{"compound": "Zr2Al2O7 in the amorphous state", "system": "reaction Zr-O + NH3 → Zr-NH2 + H-O of one molecule with one Zr-O bond, at one 2.17 Å bond picked as typical, with the attacked Zr bonded to 7 O, and the leaving O to 1 Al and 2 Zr at angles of 97° and 107° to the bond", "method": "PBE0-D3(BJ) on r2SCAN+rVV10 geometries", "remark": "not checked against measurements; a learned potential made the glass; other bonds change too; the search is unsure in glasses with a metal", "ΔE(free molecule + empty glass → pre-reaction complex) [eV]": 1.29}
{"compound": "solid Ir(thd)3", "system": "molecular crystal, space group C2/c, 4 formula units per primitive cell, hypothetical packing copied from the Sc analogue, an ordered model of a disordered crystal", "method": "rev-vdW-DF2", "ρ [g/cm3]": 1.365, "lattice parameter along the unique axis [Å]": 17.463}
{"compound": "indium gallium oxide (amorphous, 1 In per 5 Ga)", "system": "In atom (neighbours O at 2.09, 2.10, 2.11 and 2.54 Å; nearest metal Ga at 3.17 Å; 1.84 Å from the defect) with the most spin in its sphere at an O vacancy with one H 3.9 Å away (charge 0; as H on metal; the missing O was bonded to 1 In and 2 Ga; the metals nearest to the vacant site are Ga at 1.8 Å, In at 1.8 Å, Ga at 2.3 Å, In at 3.3 Å and Ga at 3.5 Å)", "method": "LAK on r2SCAN geometries", "remark": "not checked against measurements; a learned potential made the glass; the isotropic part lacks core polarization; this form is never the stable one in HSE06", "isotropic hyperfine constant A_iso of ¹¹⁵In [MHz]": 2614, "A_min(¹¹⁵In) (hyperfine principal value of smallest magnitude) [MHz]": 2538, "principal ¹¹⁵In hyperfine coupling constant of intermediate magnitude [MHz]": 2540, "¹¹⁵In HFCC (largest-magnitude principal component) [MHz]": 2764}
{"compound": "alpha-quartz SiO2", "space_group": "P3221", "system": "Al on Si's site next to a vacancy of O, net spin 0 μB at charge +1 and 1 μB at charge 0, in a metastable form at charge 0", "method": "DD-r2SCAN", "remark": "one charge is never the lowest (negative U); such values missed their lab check", "vertical transition energy for radiative electron capture, initial charge state +1 [eV]": 0.95, "vertical optical transition energy for electron ionization at q = 0 [eV]": 4.87, "photon energy of vertical emission on hole capture at charge 0, if radiative [eV]": 5.71, "vertical photoionisation energy for hole release from charge state +1 [eV]": 9.63}
{"compound": "reaction TiCpCl3* → TiCl3* + (Cp)* on Si-terminated C54-TiSi2(111) precovered with 8.8 Si per nm²", "system": "1.36 nm² cell", "method": "r2SCAN+rVV10//rev-vdW-DF2", "remark": "the same calculation in rev-vdW-DF2 missed its lab check on clean surfaces' barriers; it binds differently on the clean surface", "change in apparent activation energy relative to the clean surface, both measured from the gas phase [eV]": 0.50}
{"compound": "OH/H-terminated Si(100)-(2×1) (one of each per dimer, all OH on the same side of the dimer row)", "system": "F atom (in C4F5; bonded to C; F-C 1.32 Å; one of 4 alike) of reacted hexafluorobutadiene (split into C4F5 (on Si) and F (on Si)), coverage 0.85 per nm²", "method": "HSE06 ΔSCF on r2SCAN+rVV10 geometries", "remark": "not checked against measurements; the surface is metastable, as it has a lower form; other products may be lower", "EB(F 1s) minus EB of F bonded to C in gaseous C4F6 (F–C 1.31 Å) [eV]": -1.85}
{"compound": "indium zinc oxide (amorphous, 2 In per 1 Zn)", "system": "O atom (bonded to 3 In and 1 Zn at 2.00 to 2.30 Å), defect-free, quenched sample 8", "method": "r2SCAN with semicore states", "remark": "such values missed their lab check; a learned potential made the glass", "¹⁷O NMR quadrupolar coupling parameter C_Q [MHz]": 1.79}
{"compound": "sphalerite (ZnS)", "system": "zinc–sulfur divacancy (Va_Zn–Va_S), in its lowest form at each charge", "method": "HSE06 hybrid DFT", "remark": "not checked against measurements", "formation energy relative to the unstrained crystal at -1.5% hydrostatic volume strain, charge -2, Fermi energy at the valence band edge [meV]": -219, "formation energy relative to the unstrained crystal at +1.5% hydrostatic volume strain, charge -2, Fermi energy at the valence band edge [meV]": 186, "formation energy relative to the unstrained crystal at -2% biaxial strain in the (001) plane, most stable orientation, defect charge -2, Fermi energy at the valence band edge [meV]": -376, "formation energy relative to the unstrained crystal at +2% biaxial strain in the (001) plane, most stable orientation, defect charge -2, Fermi energy at the valence band edge [meV]": -6, "formation enthalpy change of the defect in charge state -2 with uniaxial loading along [110] to -1% strain, preferred orientation, Fermi energy at the valence-band edge [meV]": -167, "formation enthalpy change of the defect in charge state -2 with uniaxial loading along [110] to +1% strain, preferred orientation, Fermi energy at the valence-band edge [meV]": -20}
{"compound": "amorphous indium gallium zinc oxide with an atomic ratio of In:Ga:Zn = 5:1:6", "system": "O atom (bonded to 1 In, 1 Ga and 2 Zn; 3.39 Å from the defect) at an O vacancy holding two H (charge +2; as one H on metal and a hydroxyl; the missing O was bonded to 4 Zn; nearest metals Zn at 1.9 Å, Zn at 1.9 Å, Zn at 2.0 Å, Zn at 2.0 Å and Ga at 3.6 Å)", "method": "r2SCAN meta-GGA", "remark": "not checked against measurements; a learned potential made the glass; without the cell's charged background, about 0.2 eV higher per unit of positive charge; with the core hole its sign may differ", "O 1s binding energy shift in the initial-state approximation, relative to the O mean in the pristine film [eV]": -0.10, "O 1s binding energy shift without final-state effects, relative to the same atom in the absence of the defect [eV]": 0.03}
{"compound": "the gas-phase dissociative ionization e⁻ + Cr(CO)5(NCMe) → Cr(CO)4(NCMe)⁺ + CO + 2 e⁻", "system": "NCMe: acetonitrile", "method": "B2GP-PLYP-D3(BJ)//ωB97X-D3(BJ)", "remark": "not checked against measurements; the double hybrid and the other functionals disagree; a ground state's spin is unsure; spin-contaminated", "0 K thermochemical threshold energy [eV]": 9.90}
{"compound": "reaction RuCp2* + O* → Ru(cyclo[CCHCHCHCH])(Cp)* + OH* on Ru(0001) precovered with 10.1 O per nm²", "system": "1.59 nm² cell", "method": "optB88-vdW//rev-vdW-DF2", "remark": "the same calculation in rev-vdW-DF2 missed its lab check on clean surfaces' barriers; the barrier may be too high, as the path starts above the reactants' lowest state", "Ea relative to separately adsorbed reactants [eV]": 1.37}
{"compound": "MoF5 adsorbed on Si-terminated Mo3Si(110) precovered with 8.9 Si per nm²", "system": "1.35 nm² cell", "method": "rev-vdW-DF2", "remark": "this method missed its lab check on clean surfaces; an adsorbed state may be short-lived", "ΔE_ads relative to the clean surface (positive = weaker adsorption) [eV]": 1.01}
{"compound": "Mo solute atom at the Σ3 (111) symmetric tilt grain boundary about [1-10] in fcc Rh", "system": "substituting for Rh on the boundary plane, one solute atom per 0.75 nm²", "method": "r2SCAN meta-GGA", "remark": "this method missed its lab check", "E_seg vs. substitutional solute in bulk Rh (E_seg < 0: segregation favored) [eV]": -0.04}
{"compound": "HfZrO4", "space_group": "Pc, #7", "system": "Si-Ga pair (Si_Hf–Ga_Hf), polar orthorhombic phase, Hf and Zr in alternate (001) planes, charge 0, spin 1/2, about C1 symmetry, nucleus: O with 1 Si at 1.74 Å and 1 Zr at 2.39 Å, with the most spin", "method": "DD-PBE0 on HSE06 geometries", "remark": "a lower, rearranged state exists", "isotropic hyperfine parameter a for ¹⁷O [MHz]": -44.3, "anisotropic ¹⁷O hyperfine coupling constant b (A∥ = a + 2b) [MHz]": -110, "CQ(¹⁷O) [MHz]": -10.7, "∫(ρ↑ − ρ↓) dV over the atom's Voronoi cell [electrons]": 0.696}
{"compound": "bilayer of GaSe-type Ga2SeTe (Se-Ga-Ga-Te from the bottom) on ZrSe2 in AbC CaaC stacking", "system": "sites lettered from the bottom, anions in capitals, strained to a common lattice", "method": "HSE06-D3(BJ) on r2SCAN+rVV10 geometries", "remark": "not checked against measurements", "Δφ (electrostatic potential in vacuum, above minus below) [mV]": 417.8}
{"compound": "amorphous In-Zn oxide (In:Zn = 1:1)", "system": "O atom (neighbours Zn at 2.11 Å (which has 4 O), In at 2.14 Å (6 O), In at 2.23 Å (5 O), In at 2.26 Å (5 O)), defect-free, quenched sample 7, 1 eV broadening, energy scale calibrated to ZnO's measured peak", "method": "r2SCAN with a full core hole", "remark": "not checked against measurements; a learned potential made the glass", "cross section at the 1st of 3 maxima in the O K-edge NEXAFS spectrum [Mb]": 1.07, "σ_peak (O K-edge, 2nd of 3 peaks) [Mb]": 0.69, "O K-edge XANES peak cross-section (peak 3 of 3) [Mb]": 0.45}
{"compound": "gas-phase dissociative ionization e⁻ + Zr(MeCp)Me → Zr(MeCp)⁺ + CH3 + 2 e⁻", "method": "CCSD(T)//ωB97X-D3(BJ)", "remark": "not checked against measurements", "0 K thermochemical threshold energy [eV]": 8.50}
{"compound": "O dangling bond (backed by two Hf) with F in place of the O near the interface of amorphous HfO2 on monolayer WS2", "system": "1.4 Å into the amorphous HfO2 from interface 2", "method": "HSE06+D3(BJ)", "remark": "one site in one model; shallow levels aren't counted", "stable net charge for a Fermi energy anywhere between the band edges of the WS2 monolayer [e]": 0.00}
{"compound": "RuTi", "space_group": "Pm-3m", "system": "Mn migration by the vacancy mechanism, on Ti's site, paired with a vacancy of Ti, rich limits set by the pure elements or spontaneous vacancies, ignoring other compounds", "method": "optB86b-vdW on r2SCAN geometries", "remark": "the same calculation in r2SCAN missed its lab check; may not be converged with the cell's size; an upper bound; a lower path may be missing; diffusion in real samples may be far faster", "Q with thermal equilibrium vacancies (Ru-rich limit) [eV]": 4.72, "Q with thermal equilibrium vacancies (Ti-rich limit) [eV]": 6.25}
{"compound": "elementary step AlF3* + * → AlF2* + F* on Pt(111)", "method": "RPBE//rev-vdW-DF2", "remark": "this method puts whole depositions too far uphill", "surface reaction energy ΔE, each adsorbate in its own cell [eV]": 1.11}
{"compound": "bare monoclinic ZrO2(-111)", "system": "ordered monolayer of C6H6O (R-OH → RO* + H*, R = phenyl, H* on a surface anion)", "method": "BEEF-vdW on rev-vdW-DF2 geometries", "remark": "not checked against measurements; a small difference, which magnifies errors", "differential reaction energy per molecule from 2.25 to 4.51 molecules/nm² (negative = favorable) [eV]": -0.7}
{"compound": "hydroxylated α-Al2O3(0001) termination with 15.3 μ-OH/nm²", "system": "C atom (in a molecule with no bond to the surface; bonded to 2 H, O and C) of intact adsorbed BuOH, coverage 0.73 per nm²", "method": "HSE06 ΔSCF on r2SCAN+rVV10 geometries", "remark": "not checked against measurements", "core-level C 1s binding-energy shift (relative to C bonded to 2 H, O and C in gaseous BuOH) [eV]": -1.05}
{"compound": "indium zinc oxide (amorphous, 5 In per 1 Zn)", "system": "O atom (bonded to 4 In; 2.91 Å from the defect) at an O vacancy holding two H (charge +2; as one H on metal and a hydroxyl; the missing O was bonded to 3 In; nearest metals In at 2.0 Å, In at 2.3 Å, In at 2.7 Å, Zn at 2.8 Å and In at 3.5 Å)", "method": "r2SCAN meta-GGA", "remark": "not checked against measurements; a learned potential made the glass; without the cell's charged background, about 0.2 eV higher per unit of positive charge; with the core hole its sign may differ", "O 1s binding energy shift in the initial-state approximation, relative to the O mean in the pristine film [eV]": 0.56, "O 1s binding energy shift without final-state effects, relative to the same atom in the absence of the defect [eV]": 0.08}
{"compound": "SiHCl3 on Si0.5Ge0.5(100) whose Si–Ge dimers carry OH on Si and H on Ge, alternating sides along the row", "system": "coverage 0.82 per nm², reacted: split into SiOHCl3 (with OH from the surface, unbound) and H (on Si), 1 Si-H bond opened", "method": "rev-vdW-DF2//r2SCAN+rVV10", "remark": "not checked against measurements; one random arrangement of the alloy; other products may be lower", "reactive chemisorption energy, gas-phase reference (negative = exothermic) [eV]": -0.90}